First-principles data

the reaction CH3OH* → CH2OH* + H* on Mo(110) precovered with 3.6 PF3 per nm², 1.12 nm² cell by optB88-vdW//rev-vdW-DF2 (remark: the same calculation in rev-vdW-DF2 missed its lab check on clean surfaces' barriers) => activation barrier from the adsorbed reactant 0.86 eV, reverse activation barrier from the separately adsorbed products 1.16 eV, energy of the transition state less that on the clean surface, both relative to the gas -0.33 eV
borosilicate glass with an atomic ratio B:Si = 4:15 (modeled as Si₃₀B₈O₇₂), reaction Si-O + NH3 → Si-NH2 + H-O of one molecule with one Si-O bond, at one 1.61 Å bond picked as typical, with the attacked Si bonded to 4 O, and the leaving O to 2 Si at an angle of 148° to the bond by r2SCAN+rVV10 (remark: not checked against measurements; the glass is a bond-switching model) => energy of the molecule beside the bond before it reacts (relative to the free gas and the empty glass) -0.44 eV
HfZrO₄ (space group No. 7), Si–vacancy complex (Si_Hf–V_O), on the O site with 2 Hf + 1 Zr neighbours at a mean 2.11 Å, net spin 0 μB at charge 0 and 1 μB at charge -1, in a metastable form at charge 0 by HISS (remark: such values missed their lab check) => vertical photoionization energy (electron release from charge -1) 2.30 eV
Ti–O bond cleavage in Ti(OH)₃-OTi(OH)₃ (a cluster model of TiO₂) by HF₂⁻ in aqueous solution, 4 further explicit waters, etchant at 1 mol/L, a path on which the metal first binds the new group by ωB97M-V/SMD//B3LYP-D4 (remark: this method missed its lab check; the change with temperature is unreliable; the metal has fewer neighbors than in many solids, so may react far more easily than its film; the metal may hold too few waters; ωB97M-V's barriers on metals are below measured ones; forms with a further bridge, which can be much lower, were left out) => Gibbs energy barrier at 80 °C (largest rise from the reactants or any minimum reached first) 42.3 kJ/mol, log10 of the Eyring rate per bond in s⁻¹ (80 °C, 1 mol/L of etchant) 6.6
Ta(110) clean surface, reaction InMe3 → InMe2* + Me* (dissociative adsorption), 1.23 nm² cell by rev-vdW-DF2//r2SCAN+rVV10 (remark: r2SCAN+rVV10 missed its lab check on barriers) => activation barrier (from the adsorbed state) 0.01 eV, transition-state energy (relative to the separated reactants) -2.03 eV, reverse barrier 0.97 eV
RuSi (space group Pm-3m), under a constant hydrostatic tension of 2 GPa, in tension along [100], other stresses relaxed, stress and strain counted from the hydrostatic state by r2SCAN meta-GGA (remark: past the first instability in r2SCAN) => stiffness of the softest long-wavelength acoustic wave (at 8.8% tensile strain) 29.8 GPa
reaction Ir(EtCp)(chd)* → Ir(cyclo[CH2CHCHCHCHCH])(EtCp)* + H* on Ir(100), chd: 1,3-cyclohexadiene by harmonic transition-state theory on optB88-vdW//rev-vdW-DF2 (remark: the same calculation in rev-vdW-DF2 missed its lab check on barriers) => log10 of the reaction probability per collision from the gas (300 °C) 0.0
bare TiN film surface, (100) orientation, reaction GaEt3 → GaEt2* + Et* (dissociative adsorption), 1.16 nm² cell by r2SCAN+rVV10 (remark: a structure isn't fully relaxed) => zero-point correction to the activation barrier (from the adsorbed state) -0.04 eV, zero-point correction to the transition-state energy (relative to the separated reactants) -0.02 eV
GaP(110) slab, otherwise clean, reaction H* + H* → H2(g) (recombinative desorption) at two top atoms that face each other across a trough (Ga-H and P-H), 1.25 nm² cell by r2SCAN+rVV10 (remark: its k-points omit Γ, so the gap may be too wide) => lowest unoccupied level of the slab (after the step, with any gaseous product gone, relative to vacuum) -3.93 eV
zinc-blende ZnS (space group F-43m), Ag on Zn's site by DD-RSH-CAM (remark: a charge may not be stable; less sure for a partly filled d or f shell; a lower state may be missing; this method missed its lab check) => transition level above valence band (+1/0) 0.39 eV, transition level below conduction band (+1/0) 3.71 eV, transition level above valence band (0/-1) 0.97 eV, transition level below conduction band (0/-1) 3.12 eV; vs measured: ZnS (phase not stated): defect level above the valence band = 720 meV (for Ag, acceptor), defect level above the valence band = 0.8 eV (for Ag, acceptor, approximate)
4H-SiC (space group No. 186), substitutional vanadium impurity at the Si site neighboring the F interstitial, 4H polytype, charge +1, spin 1/2, on the quasi-cubic site of Si, about C1 symmetry by PBEsol on HSE06 geometries => net spin on all the C atoms 0.09 electrons, net spin on all the F atoms 0.02 electrons, net spin on all the Si atoms 0.09 electrons, net spin on all the V atoms 0.80 electrons
(Sr, W)-codoped t-HfO₂ (P42/nmc) with dopants on 3.12% and 3.12% of cation sites, respectively, stress-free, one quasi-random Hf30SrWO64 cell by r2SCAN+rVV10 (remark: the tetragonal cell is distorted, and is tetragonal only on average) => effective coordination number of Sr 7.8, mean bond length of Sr 2.431 Å, effective coordination number of Hf 6.6, mean bond length of Hf 2.133 Å, effective coordination number of W 4.9, mean bond length of W 1.875 Å
α-GaN, B–vacancy complex (B_Ga–V_N), net spin 1 μB at charge +2 and 0 μB at charge +1, in a metastable form at charge +1 by HISS (remark: one charge is never the lowest (negative U)) => mass-weighted displacement ΔQ between the charge states (+2/+1) 3.89 amu^½ Å, largest displacement of an atom between the charge states (+2/+1) 0.29 Å
hydroxylated monoclinic HfO2(-111), with 2.3 terminal OH, 2.3 bridging OH and 2.3 H2O per nm², Cl atom (bonded to Hf of the surface; accepting an H bond from O; Cl-surface Hf 2.60 Å) of reacted Si2Cl6 (split into Cl4Si2 (on O) and 2 × Cl (on Hf)), coverage 0.76 per nm² by r2SCAN+rVV10 (remark: other products may be lower) => hydrogen-bond length from H to its acceptor (accepted from O) 2.18 Å, height above the adsorbate-free surface's top heavy atom 0.7 Å
gaseous ZnMe(O2CH), name: (formato)(methyl)zinc by binary-encounter-Bethe (BEB) theory on G0W0 levels//ωB97X-D3(BJ) (remark: not checked against measurements) => total electron-impact ionization cross section at 100 eV 10.8 Å², total electron-impact ionization cross section at 200 eV 9.53 Å², total electron-impact ionization cross section at 500 eV 6.23 Å², total electron-impact ionization cross section at 1000 eV 3.99 Å²
amorphous multicomponent oxide with In, Ga and Zn cations in a mole ratio of 3:1:1, O atom (neighbours Ga at 1.96 Å (which has 3 O), In at 2.15 Å (4 O), In at 2.23 Å (5 O), In at 2.35 Å (6 O); 2.56 Å from the defect) at an O vacancy with one H 2.4 Å away (charge 0; as H on metal; the missing O was bonded to 3 In and 1 Ga; the metals nearest to the vacant site are Ga at 1.6 Å, In at 2.3 Å, In at 2.5 Å, In at 3.6 Å and Ga at 3.8 Å) by HSE06 on r2SCAN geometries (remark: a learned potential made the glass; it may ionize in a larger cell; this form is never the stable one in HSE06) => net s spin on the atom (in its PAW sphere) 0.014 electrons, net p spin on the atom (in its PAW sphere) 0.057 electrons